diamond-cubic Ge (space group Fd-3m), Al on Ge's site next to a vacancy of Ge
functional: HSE06
pairing energy (E_F at the CBM, isolated defects minus complex): 0.47 eV

monoclinic RhSnS (space group P21/c, monoclinic), phosphorus incorporated on the sulfur sublattice (PS), growth conditions most conducive to defect formation
functional: r2SCAN with HSE06 band edges
defect formation energy of the 0 charge state for E_F at the valence band edge: 1.64 eV
defect formation energy of the -1 charge state for E_F at the valence band edge: 1.65 eV

triclinic Fe2Co13(-113) surface (space group P-1, triclinic), Fe2Co13-terminated, with Fe2Co13 beneath
functional: r2SCAN
outward displacement of the outermost Co atoms relative to the slab centre: -0.06 angstrom
outward displacement of the outermost Fe atoms relative to the slab centre: 0.01 angstrom

CrVO4-type InPO4, interstitial oxygen (O_i)
functional: r2SCAN with HSE06 band edges
remark: further charges may be stable
(0/-2) thermodynamic transition level above the valence band edge: 3.22 eV
(0/-2) thermodynamic transition level below the conduction band edge: 1.24 eV

trigonal HgCdTe2 (space group P3m1, trigonal), tellurium-on-cadmium antisite (TeCd)
functional: r2SCAN+rVV10 with HSE06 band edges
remark: further charges may be stable
ZPL of the conduction-band-to-defect transition (initial charge state +1): 0.44 eV
Franck–Condon shift for electron capture at charge +1: 0.41 eV
average phonon energy for electron capture in charge state +1: 12 meV
lower limit of the Huang-Rhys parameter for electron capture at q = +1: 33.4
classical nonradiative multiphonon (NMP) barrier for electron capture in charge state +1: 0.00 eV

cubic Y2O3 (space group Ia-3), Ca on Y's site, site 8a at 0 0 0, in the growth that favours it most
functional: r2SCAN with HSE06 band edges
remark: further charges may be stable
defect formation energy of the +1 charge state for E_F at the valence band edge: 1.81 eV
defect formation energy of the 0 charge state for E_F at the valence band edge: 1.66 eV
defect formation energy of the -1 charge state for E_F at the valence band edge: 2.66 eV

Ba2Sn0.389Zr0.611O4 (space group I4/mmm, tetragonal), random-alloy phase
functional: HSE06
calculated band-gap energy (incl. SOC): 4.97 eV
calculated E_g^dir: 5.21 eV
calculated band-gap bowing: -0.89 eV

rhombohedral ZrAl8C7(10-11) surface (space group R-3m, rhombohedral), C-terminated, with Zr beneath and, on the other side, Al-terminated, with C, Al, Al, C, Al, C, Al, C, Al and C beneath
functional: r2SCAN
surface energy γ̄ (mean of top and bottom surfaces): 2.12 J/m²
isotropic part of the mean tensile surface stress: 0.4 N/m

LaMgB3O7 (space group Cmme), (110) surface, ending in half a plane of BO over O, from the bulk band edges
functional: r2SCAN
ionisation energy: 8.1 eV

tetragonal AuAlSe2(101) surface (space group P42/m, tetragonal), Se-terminated, with AlSe beneath
functional: r2SCAN+rVV10
calculated surface bandgap E_g: 2.41 eV

Ti(CO3)2 (space group P21/c), (001) surface, ending in half a plane of O over C, 2 O, Ti, 2 O, C and 2 O, from the bulk band edges
functional: r2SCAN
ionisation energy: 8.5 eV

tetragonal SiS2, nitrogen incorporated on the sulfur sublattice (NS)
functional: r2SCAN with HSE06 band edges
ZPL of the conduction-band-to-defect transition (initial charge state 0): 3.14 eV
Franck–Condon shift for electron capture at charge 0: 0.58 eV
average phonon energy for electron capture in charge state 0: 62 meV
lower limit of the Huang-Rhys parameter for electron capture at q = 0: 9.3
classical nonradiative multiphonon (NMP) barrier for electron capture in charge state 0: 2.82 eV
PL band maximum ħω_max for radiative capture of a CBM electron in charge state 0: 2.56 eV

zinc-blende CdTe (space group F-43m, cubic), lithium incorporated on the cadmium sublattice (LiCd)
functional: DD-RSH-CAM
remark: further charges may be stable
(+1/-1) thermodynamic transition level above the valence band edge: 0.13 eV
(+1/-1) thermodynamic transition level below the conduction band edge: 1.84 eV

cinnabar (HgS) (space group P3221, trigonal), chlorine incorporated on the sulfur sublattice (ClS)
functional: HSE06
(+1/-1) thermodynamic transition level above the valence band edge: 1.87 eV
(+1/-1) thermodynamic transition level below the conduction band edge: 0.44 eV

monoclinic YSc5N6 (space group C2/m, monoclinic), interstitial nitrogen (N_i)
functional: r2SCAN with HSE06 band edges
remark: further charges may be stable
zero-phonon line (ZPL) for hole capture at q = 0: 0.53 eV
Franck–Condon relaxation energy on hole trapping by the 0 charge state: 0.41 eV

Co7NiSi16 (space group Fm-3m), (100) surface, ending in 8 Si over 4 Co
functional: r2SCAN
work function: 4.8 eV

hexagonal Hf2N2Se (space group P63/mmc, hexagonal), interstitial selenium (Se_i)
functional: DD-RSH-CAM
remark: further charges may be stable
(+2/0) thermodynamic transition level above the valence band edge: 0.73 eV
(+2/0) thermodynamic transition level below the conduction band edge: 0.82 eV

orthorhombic CaAl4S7 (space group Pmn21, orthorhombic), aluminum-on-calcium antisite (AlCa)
functional: DD-RSH-CAM
(+1/0) thermodynamic transition level above the valence band edge: 2.80 eV
(+1/0) thermodynamic transition level below the conduction band edge: 2.70 eV
(0/-1) thermodynamic transition level above the valence band edge: 3.56 eV
(0/-1) thermodynamic transition level below the conduction band edge: 1.94 eV

ZB GaAs, vacancy–carbon defect pair (VAs–CAs)
functional: r2SCAN
remark: v_As can rearrange into a lower defect
pairing energy ((C_As-V_As)^+2 from C_As^-1 + V_As^+3, isolated defects minus complex): 0.91 eV
pairing energy ((C_As-V_As)^0 from C_As^-1 + V_As^+1, isolated defects minus complex): 0.50 eV
pairing energy ((C_As-V_As)^-2 from C_As^-1 + V_As^-1, isolated defects minus complex): -0.16 eV

orthorhombic InAlN2(100) surface (space group Pna21, orthorhombic), InN-terminated, with Al beneath
functional: r2SCAN
surface energy σ: 1.9 J/m²

ScCoSi (space group Pnma), (101) surface, ending in ScSi over Sc
functional: r2SCAN
outward displacement of the outermost Sc atoms relative to the slab centre: -0.07 angstrom
outward displacement of the outermost Si atoms relative to the slab centre: -0.09 angstrom

pauflerite (VO(SO4)), (100)-oriented surface, terminated by O (out of O3S), with O, V, O2S (out of O3S), O, O and O3S beneath
functional: r2SCAN+U
offset of occupied surface levels above the VB edge: 0.83 eV
mean of the two principal surface stresses (tension positive): -0.1 N/m

monoclinic Ge2SiO6 (space group C2/c, monoclinic), vacancy on the oxygen sublattice (VO), 8f (0.25, 0.05, 0.71), growth conditions giving the lowest defect formation energy
functional: r2SCAN with HSE06 band edges
remark: further charges may be stable
defect formation energy of the +2 charge state for E_F at the valence band edge: -2.85 eV
defect formation energy of the 0 charge state for E_F at the valence band edge: 0.36 eV

rhombohedral ZnAlPSe (space group R3m, rhombohedral), vacancy on the zinc sublattice (VZn)
functional: r2SCAN with HSE06 band edges
remark: further charges may be stable
photoluminescence linewidth at 300 K for recombination of a conduction-band electron with the defect in charge state -1: 0.39 eV

cubic In2O3, zinc–zinc defect pair (ZnIn–ZnIn)
functional: HSE06
remark: the host may rearrange around Zn_In–Zn_In(+1)
(+1/0) thermodynamic transition level above the valence band edge: 0.61 eV
(+1/0) thermodynamic transition level below the conduction band edge: 2.00 eV

hexagonal Nd3CuSnS7(10-10) surface (space group P63, hexagonal), S-terminated, with S and Nd beneath
functional: r2SCAN
remark: 4f levels left out
mean of the two principal surface stresses (tension positive): 1.0 N/m

orthorhombic Ca2BN2F(001) surface (space group Pnma, orthorhombic), Ca-terminated, with N beneath
functional: r2SCAN
surface energy σ: 0.9 J/m²

ZrCuSiAs-type LaMnAsO (space group P4/nmm), (102) surface, ending in MnO over As, from the bulk band edges
functional: r2SCAN
electron affinity: 2.8 eV

rhombohedral Bi3Mn2Sb3O14(11-20) surface (space group R-3m, rhombohedral), terminated by half a layer of Bi2Sb2, with 2 O beneath
functional: r2SCAN+U
depth of empty surface states below the conduction band minimum: 0.74 eV
mean of the two principal surface stresses (tension positive): 0.5 N/m

rhombohedral Ni6ZnAl8(10-10) surface (space group R-3, rhombohedral), Ni6ZnAl8-terminated, with Ni6ZnAl8 beneath
functional: r2SCAN
work function: 4.8 eV

tetragonal Ag2MgSiS4 (space group I-4, tetragonal), aluminum incorporated on the silicon sublattice (AlSi)
functional: r2SCAN with HSE06 band edges
number of unpaired spins in charge state 0: 1
number of unpaired spins in charge state -1: 0.00

monoclinic HfO2, niobium incorporated on the hafnium sublattice (NbHf)
functional: HSE06
remark: shallow levels aren't counted
most positive stable net charge: 1 e
lowest charge at which the defect is stable: -1 e